Calculated properties

PBEsol predicts that tetragonal Pt-Au-In compound Pt2AuIn [I4/mmm] has an enthalpy of formation of -0.30 eV per atom.
PBEsol predicts that tetragonal potassium sodium telluride KNaTe [P4/nmm] has an enthalpy of formation of -0.98 eV per atom.
PBEsol gives La2Se3 [P21/m] an enthalpy of formation of -1.97 eV per atom. Experimentally, La2Se3 (cubic, I-43d) has a formation enthalpy of -933 kJ/mol (298 K).
r²SCAN predicts that orthorhombic Cu-Pt-In-Pb compound Cu5Pt5InPb [Pmmm] (1/1 SL) has an enthalpy of formation of -0.19 eV per atom.